Calculated properties

formula & symmetry & system & method & FWHM of the defect emission band at 300 K [eV] & defect Huang-Rhys factor S \\
\hline
KAlO2 (potassium aluminum oxide) & Pbca & point defect Zn_{Al} & the study of a defect (r2SCAN, along one configuration coordinate) & 0.67 & 11.9 \\
α-Al2O3 & - & point defect Ni_{Al} & the study of a defect (r2SCAN, along one configuration coordinate) & 0.79 & 13.9 \\